Calculated properties

compound	system	functional	remark	result
a-InGaZnO4 cooled at a rate of 3 × 10¹² K/s	O vacancy holding one H (charge 0; as H on metal; the missing O was bonded to 3 In; nearest metals In at 2.1 Å, In at 2.1 Å, In at 2.2 Å, Zn at 2.9 Å and Ga at 3.5 Å)	LAK on r2SCAN geometries	not checked against measurements; a learned potential made the glass; it may ionize in a larger cell; this form is never the stable one in HSE06	standard deviation of the full EPR spectrum due to In, Ga and H hyperfine splittings 145.4 mT; second-moment width √M_2 of the full In, Ga and H ESR hyperfine envelope omitting the nucleus with the largest share of M_2 96.4 mT; spin participation ratio (as a fraction of a cell of about 170 atoms) 0.092
amorphous In-Zn-O with In:Zn = 1:3	interstitial H (charge 0; as H on metal; nearest metals Zn at 1.7 Å, Zn at 2.0 Å, Zn at 2.2 Å, Zn at 2.7 Å and Zn at 2.8 Å)	HSE06 on r2SCAN geometries	not checked against measurements; a learned potential made the glass; the structure isn't a minimum in HSE06; this form is never the stable one in HSE06	standard deviation of the full EPR spectrum due to In, Ga and H hyperfine splittings 16.9 mT; second-moment width √M_2 of the full In, Ga and H ESR hyperfine envelope omitting the nucleus with the largest share of M_2 5.0 mT; spin participation ratio (as a fraction of a cell of about 150 atoms) 0.041
amorphous In-Zn-O with In:Zn = 2:1	O vacancy (charge +1; the missing O was bonded to 3 In; nearest metals In at 2.0 Å, In at 2.1 Å, In at 2.9 Å, In at 3.2 Å and In at 3.7 Å)	r2SCAN meta-GGA	not checked against measurements; a learned potential made the glass; it may ionize in a larger cell; this form is never the stable one in HSE06	standard deviation of the full EPR spectrum due to In, Ga and H hyperfine splittings 383.8 mT; second-moment width √M_2 of the full In, Ga and H ESR hyperfine envelope omitting the nucleus with the largest share of M_2 57.2 mT; spin participation ratio (as a fraction of a cell of about 170 atoms) 0.068
amorphous oxide with a metal composition of In:Ga:Zn = 1:3:2	O vacancy (charge +1; the missing O was bonded to 1 In and 2 Ga; nearest metals In at 2.1 Å, Ga at 2.1 Å, Ga at 2.8 Å, Ga at 3.2 Å and Ga at 3.3 Å)	LAK on r2SCAN geometries	not checked against measurements; a learned potential made the glass; it may ionize in a larger cell; this form is never the stable one in HSE06	standard deviation of the full EPR spectrum due to In, Ga and H hyperfine splittings 486.4 mT; second-moment width √M_2 of the full In, Ga and H ESR hyperfine envelope omitting the nucleus with the largest share of M_2 28.8 mT; spin participation ratio (as a fraction of a cell of about 170 atoms) 0.044
amorphous In-Zn-O with In:Zn = 1:1	O vacancy (charge +1; the missing O was bonded to 2 In and 1 Zn; nearest metals In at 1.9 Å, In at 2.0 Å, Zn at 2.1 Å, Zn at 3.4 Å and Zn at 3.4 Å)	r2SCAN meta-GGA	not checked against measurements; a learned potential made the glass; it may ionize in a larger cell; this form is never the stable one in HSE06	standard deviation of the full EPR spectrum due to In, Ga and H hyperfine splittings 308.9 mT; second-moment width √M_2 of the full In, Ga and H ESR hyperfine envelope omitting the nucleus with the largest share of M_2 66.5 mT; spin participation ratio (as a fraction of a cell of about 160 atoms) 0.067
amorphous oxide with a metal composition of In:Ga:Zn = 3:2:1	interstitial H (charge 0; as H on metal; nearest metals Ga at 1.9 Å, In at 2.4 Å, In at 2.5 Å, In at 2.6 Å and Ga at 2.9 Å)	HSE06 on r2SCAN geometries	not checked against measurements; a learned potential made the glass; this form is never the stable one in HSE06	standard deviation of the full EPR spectrum due to In, Ga and H hyperfine splittings 29.1 mT; second-moment width √M_2 of the full In, Ga and H ESR hyperfine envelope omitting the nucleus with the largest share of M_2 22.0 mT; spin participation ratio (as a fraction of a cell of about 170 atoms) 0.027
amorphous oxide with a metal composition of In:Ga:Zn = 1:1:2	O vacancy holding one H (charge 0; as H on metal; the missing O was bonded to 2 In and 2 Zn; nearest metals In at 1.9 Å, Zn at 2.0 Å, Zn at 2.2 Å, In at 2.7 Å and Zn at 3.5 Å)	HSE06 on r2SCAN geometries	not checked against measurements; a learned potential made the glass; this form is never the stable one in HSE06	standard deviation of the full EPR spectrum due to In, Ga and H hyperfine splittings 618.4 mT; second-moment width √M_2 of the full In, Ga and H ESR hyperfine envelope omitting the nucleus with the largest share of M_2 24.3 mT; spin participation ratio (as a fraction of a cell of about 160 atoms) 0.025
amorphous Ga-Zn-O with Ga:Zn = 1:1	O vacancy holding one H (charge 0; as H on metal; the missing O was bonded to 1 Ga and 3 Zn; nearest metals Zn at 1.7 Å, Zn at 2.0 Å, Ga at 2.2 Å, Zn at 2.7 Å and Ga at 3.3 Å)	HSE06 on r2SCAN geometries	not checked against measurements; a learned potential made the glass; this form is never the stable one in HSE06	standard deviation of the full EPR spectrum due to In, Ga and H hyperfine splittings 60.8 mT; second-moment width √M_2 of the full In, Ga and H ESR hyperfine envelope omitting the nucleus with the largest share of M_2 2.6 mT; spin participation ratio (as a fraction of a cell of about 160 atoms) 0.036
amorphous In-Ga-O with In:Ga = 1:2	O vacancy (charge +1; the missing O was bonded to 2 In and 2 Ga; nearest metals Ga at 1.7 Å, In at 2.0 Å, In at 2.4 Å, Ga at 2.5 Å and Ga at 3.4 Å)	r2SCAN meta-GGA	not checked against measurements; a learned potential made the glass; this form is never the stable one in HSE06	standard deviation of the full EPR spectrum due to In, Ga and H hyperfine splittings 122.2 mT; second-moment width √M_2 of the full In, Ga and H ESR hyperfine envelope omitting the nucleus with the largest share of M_2 44.4 mT; spin participation ratio (as a fraction of a cell of about 180 atoms) 0.050
amorphous oxide with a metal composition of In:Ga:Zn = 5:1:3	O vacancy (charge +1; the missing O was bonded to 3 In and 1 Zn; nearest metals Zn at 1.8 Å, In at 2.1 Å, In at 2.2 Å, In at 2.8 Å and Zn at 3.0 Å)	HSE06 on r2SCAN geometries	not checked against measurements; a learned potential made the glass; it may ionize in a larger cell; this form is never the stable one in HSE06	standard deviation of the full EPR spectrum due to In, Ga and H hyperfine splittings 181.2 mT; second-moment width √M_2 of the full In, Ga and H ESR hyperfine envelope omitting the nucleus with the largest share of M_2 41.6 mT; spin participation ratio (as a fraction of a cell of about 170 atoms) 0.081
amorphous In-Zn-O with In:Zn = 1:2	O vacancy (charge +1; the missing O was bonded to 2 In and 2 Zn; nearest metals In at 1.8 Å, Zn at 2.0 Å, In at 2.6 Å, Zn at 3.0 Å and Zn at 3.0 Å)	HSE06 on r2SCAN geometries	not checked against measurements; a learned potential made the glass; this form is never the stable one in HSE06	standard deviation of the full EPR spectrum due to In, Ga and H hyperfine splittings 303.6 mT; second-moment width √M_2 of the full In, Ga and H ESR hyperfine envelope omitting the nucleus with the largest share of M_2 4.6 mT; spin participation ratio (as a fraction of a cell of about 160 atoms) 0.048
amorphous Ga-Zn oxide (Ga:Zn = 1:2)	O vacancy holding one H (charge 0; as H on metal; the missing O was bonded to 3 Ga; nearest metals Ga at 1.7 Å, Ga at 1.9 Å, Ga at 2.1 Å, Zn at 2.6 Å and Zn at 3.4 Å)	r2SCAN meta-GGA	not checked against measurements; a learned potential made the glass; it may ionize in a larger cell; this form is never the stable one in HSE06	standard deviation of the full EPR spectrum due to In, Ga and H hyperfine splittings 85.4 mT; second-moment width √M_2 of the full In, Ga and H ESR hyperfine envelope omitting the nucleus with the largest share of M_2 8.9 mT; spin participation ratio (as a fraction of a cell of about 160 atoms) 0.041
amorphous In-Ga-Zn oxide (In:Ga:Zn = 2:1:1)	O vacancy holding two H (charge +1; as two H on metals; the missing O was bonded to 1 In, 1 Ga and 2 Zn; nearest metals In at 1.8 Å, Zn at 2.2 Å, Zn at 2.2 Å, Ga at 2.3 Å and Zn at 3.5 Å)	HSE06 on r2SCAN geometries	not checked against measurements; a learned potential made the glass; the structure isn't a minimum in HSE06; this form is never the stable one in HSE06	standard deviation of the full EPR spectrum due to In, Ga and H hyperfine splittings 54.4 mT; second-moment width √M_2 of the full In, Ga and H ESR hyperfine envelope omitting the nucleus with the largest share of M_2 14.4 mT; spin participation ratio (as a fraction of a cell of about 170 atoms) 0.053